1. cassiterite (SnO₂), tin-site aluminum paired with tin-site niobium, ground-state structure at each charge state q: DD-r2SCAN (remark: not checked against measurements) relaxation volume in charge state +1 with the Fermi level at the valence band maximum -8.1 Å^3, relaxation volume in charge state +1 with the Fermi level at the conduction band minimum 0.5 Å^3
2. amorphous InGaZnO_x (In/Ga/Zn molar ratio 2/1/1), O atom (bonded to 1 In, 1 Ga and 2 Zn; 3.40 Å from the defect) at interstitial H (charge -1; as H on metal; nearest metals In at 1.8 Å, In at 1.9 Å, Zn at 2.7 Å, Zn at 3.0 Å and In at 3.2 Å): HSE06 on r2SCAN geometries (remark: such values missed their lab check; a learned potential made the glass; usually not the lowest form at this charge) ¹⁷O quadrupole coupling C_Q (eQV_zz/h) 3.81 MHz
3. the reaction HI* → H* + I* on Mo(110) precovered with 10.7 F per nm², 1.12 nm² cell: RPBE//rev-vdW-DF2 (remark: the layer has a lower arrangement that the search missed; the layer rearranges into a higher form than its reference, and a lower one may exist; any barrier to entering the layer is left out; the saddle is mainly another motion than the bond's breaking; the top lies below the separated reactants or products) apparent activation energy relative to the gas-phase reactant -0.09 eV
4. one added water molecule (whole or as two hydroxyls) in amorphous Ga-Zn oxide (Ga:Zn = 1:2), at a site beside a void where it rests at charge 0 as two hydroxyls, with O bonded to Ga at 1.92 Å, Zn at 2.00 Å, Zn at 2.19 Å, and O bonded to Ga at 1.86 Å, Zn at 1.95 Å: HSE06 (relaxed in HSE06) (remark: a learned potential made the glass; not checked against measurements, and a related check on crystals missed; one site in one model) energy of the hydroxyl pair with respect to the undissociated molecule -0.24 eV
5. F interstitial at the coincidence-site-lattice interface between IrAl(110) and Ta-terminated TaN(0001) with the WC structure, area per solute 1.14 nm², supercell with 9:16 surface cells, rotation angle 5.9°, in-plane strains in TaN of -0.4% and -4.2%: RPBE (remark: the same calculation in r2SCAN missed its lab check; an idealized interface, with no sites tried inside the TaN; the conductor would break within itself first) solute-induced change in the work of separation per solute atom in the Rice-Wang model, solute on the IrAl side after fracture (negative = embrittling) -2.84 eV
6. inward diffusion of P at the Al-terminated γ-TiAl(110) surface, indices of the four-atom cell, 1.5 P atoms/nm², from its most stable site up to 2.15 Å deep to that 2.15 to 5 Å deep: r2SCAN+rVV10 on rescaled rev-vdW-DF2 geometries (remark: not checked against measurements; the slab may have a lower magnetic state; a whole plane shifted sideways, so it may depend on the slab's size; not the effective barrier, as the route passes a lower minimum that would trap the atom) saddle-point energy relative to the initial site, ZPE not included 2.31 eV
7. OH- and H-passivated Ge(100)-2×1 (one of each per dimer, OH lining one side of the row and H the other), surface O atom (bonded to Ge, and to Zr of the adsorbate; level with the adsorbate-free surface's top heavy atom) beside the adsorbed product of the step O-H* + Zr(NMe2)4 → O-Zr(NMe2)3* + HNMe2, at a coverage of 0.78/nm²: HSE06 ΔSCF on r2SCAN+rVV10 geometries (remark: its lab check passed, but had no case like this; the product may have lower forms) BE(O 1s) relative to E_vac of the surface prior to adsorption (single-line experimental calibration) 534.74 eV
8. Ta at the coincidence interface of Rh(111) with Ta-terminated WC-type TaN(0001), area per solute 1.00 nm², supercell with 16:13 surface cells, rotation angle 13.9°, in-plane strains in TaN of 1.5% and 1.5%: DFT-PBEsol (remark: the same calculation in r2SCAN missed its lab check; an idealized interface, with no sites tried inside the TaN; the conductor would break within itself first) solute-induced change in the work of separation per solute atom in the Rice-Wang model, solute on the TaN side after fracture (negative = embrittling) 3.50 eV
9. near-interfacial O_i defect in an a-HfO₂/a-InGaZnO₄ stack, 3.8 Å into the amorphous HfO2 from interface 1, bonded to 3 Hf at charge +2, bonded to 1 Ga + 2 Hf + 1 In at charge -2, Fermi level at the VBM of amorphous InGaZnO4, against O2 molecules: HISS (remark: one site in one model; the defect moves or rebonds away from this site; not converged with the cell's size; not checked against measurements) defect formation energy in charge state +2 -3.76 eV
10. wurtzite AlN [P63mc], B on Al's site next to Y on Al's site, charge 0, atom: Y with 5 N at 2.15 to 2.68 Å, part of the defect: PBEsol ΔSCF on r2SCAN geometries (remark: such values missed their lab check, which had only other elements) Y 3d binding energy minus that of yttrium substituting for aluminum in charge state 0 0.23 eV
11. Se-substituted In₂O₃ (Ia-3, 3.12% of In atoms replaced, dopant density 9.5×10²⁰ cm⁻³), periodically repeated neutral dopants, site with 6 O neighbors and point symmetry 1, r2SCAN lattice constants of the pristine host, no SOC: HSE06 on r2SCAN geometries (remark: not checked against measurements) theoretical intrinsic band gap of the host material 2.587 eV
12. the gas-phase dissociative electron attachment e⁻ + YCp2Br → YCpBr⁻ + Cp: ωB97M-V//ωB97X-D3(BJ) (remark: not checked against measurements) thermodynamic energy threshold E_thr at 0 K 3.76 eV
13. clean Cu₂O(111), S atom (bonded to H and C, and to Cu of the surface) of intact adsorbed EtSH, at a coverage of 0.81/nm²: r2SCAN+rVV10 (remark: another termination may be more stable; the surface is metastable, as it has a lower form) bond length d(S-H) 1.35 Å, bond length d(S-C) 1.84 Å, S–Cu bond length to the surface 2.15 Å, height relative to the topmost heavy atom of the surface before adsorption 1.5 Å
14. reaction Rh(cod)(Cp)* + O* → Rh(cyclo[CCHCHCHCH])(cod)* + OH* on Rh(100), cod: 1,5-cyclooctadiene: r2SCAN+rVV10//rev-vdW-DF2 (remark: this method puts whole depositions too far uphill; an adsorbate's ring lies on the surface, and has nearly left its metal) reaction energy for separately adsorbed reactants and products -2.50 eV
15. TMGa on the bare ZrN(100) surface, adsorbed without dissociation, 0.73/nm²: rev-vdW-DF2 (remark: the same calculation in r2SCAN+rVV10 missed its lab check) adsorption energy (negative if bound) -1.59 eV
16. alpha-Al₂O₃, oxygen-site chlorine paired with oxygen-site fluorine, charge -1, spin 1/2, about C1 symmetry, nucleus: O with 3 Al at 1.76 to 1.85 Å, 2.6 Å from the atom with the most spin: hybrid DFT (HSE06) (remark: this charge is never the stable one) ¹⁷O isotropic hyperfine coupling constant -60.3 MHz, A_dip(¹⁷O) (A∥ = A_iso + 2A_dip) -6.53 MHz, eQV_zz/h at the ¹⁷O nucleus 3.45 MHz, quadrupole asymmetry parameter 0.24, spin-up minus spin-down electron count in the atom's Voronoi cell 0.048 electrons, net s-electron spin within the atom's projector augmented-wave sphere 0.007 electrons
17. gas-phase dissociative ionization e⁻ + Hf(NMe2)2(OMe) → Hf(NMe2)(OMe) + NMe2⁺ (rearranged) + 2 e⁻: B2GP-PLYP-D3(BJ)//ωB97X-D3(BJ) (remark: not checked against measurements) thermodynamic energy threshold E_thr at 0 K 9.49 eV
18. ZnF2(110) with one added ZnF2 unit, ligand transfer F* + BCl3 → Cl* + BFCl2, which hands Cl to the added Zn atom (originally bonded to 5 F), 1.65 nm² cell: rev-vdW-DF2//r2SCAN+rVV10 (remark: not checked against measurements; the product has a lower form) overall reaction energy, separated reactants to separated products -0.77 eV, energy change on desorption of the gaseous product 0.59 eV
19. RhSi [P2₁3], isolated [110] wire in vacuum, 0.44 nm in diameter,, 8-atom Rh₄Si₄ repeat unit, axial transport at 300 K: RPBE on rescaled r2SCAN geometries (remark: not checked against measurements; partly reconstructed from the ideal cut; run without spin, though it may be magnetic) σ/σ_bulk (same constant τ) 10.1
20. (101)-oriented alpha-cristobalite SiO₂ with 4.9 Q3 Si-OH surface sites per nm², band of the bend of OH bonded to Ru and Si (one mode per cell) at the reacting site before the step O-Ru(C5H5)* + H2O → O-Ru(OH)* + CpH (earlier: RuCp2 binds at O-H and loses Cp as CpH), cell area 1.6 nm²: r2SCAN+rVV10 (remark: such values missed their lab check in r2SCAN+rVV10) harmonic vibrational wavenumber ν̃ 972 cm⁻¹
21. the reaction Ru(Me-amd)2(CO)2* → Ru(Me-amd)2(CO)* + CO* on Al/Ru-terminated RuAl(110), Me-amd: N,N'-dimethylacetamidinate: rev-vdW-DF2 (remark: this method puts whole depositions too far uphill) reaction energy for separately adsorbed reactants and products -0.70 eV
22. amorphous In-Ga-Zn oxide (In:Ga:Zn = 1:1:2), O atom (neighbours Ga at 1.79 Å (which has 4 O), Zn at 1.97 Å (4 O), In at 2.06 Å (5 O); 2.7 Å from the defect) at an O vacancy (charge +2; the missing O was bonded to 2 Ga and 1 Zn; nearest metals Zn at 2.6 Å, Ga at 2.9 Å, Ga at 3.0 Å, Zn at 3.1 Å and Zn at 3.2 Å): DFT (r2SCAN) (remark: such values missed their lab check; a learned potential made the glass; includes a lasting rearrangement of the glass) ¹⁷O quadrupole coupling C_Q (eQV_zz/h) 4.62 MHz, η (EFG) 0.24
23. hydroxylated β-Ga₂O₃(010) with 5.8 terminal and 5.8 bridging OH/nm², reaction OH* + NH3 → NH2* + H2O (surface group's replacement), 1.37 nm² surface cell: HSE06-D3(BJ)//r2SCAN+rVV10 (remark: not checked against measurements) binding energy before reaction (negative if bound) -1.09 eV, reaction energy ΔE, separated reactants → separated products 0.27 eV, reaction energy ΔE, separated reactants → adsorbed products (before desorption) -0.31 eV, ΔE_des of the gaseous product 0.59 eV
24. zinc-blende InP [F-43m], interstitial Ni, charge +1, 1 unpaired electron: HSE06 (partly with r2SCAN force constants) + T-matrix (remark: not checked against measurements; the defect's scattering is probably a little low; a charged defect's resonance can depend on the cell's size; leaves out scattering by the defect's spin or reorientation; from a small supercell, whose images affect the defect strongly) lowest resonant phonon-scattering frequency, sharp or broad, from the scattering phase shifts 1.5 THz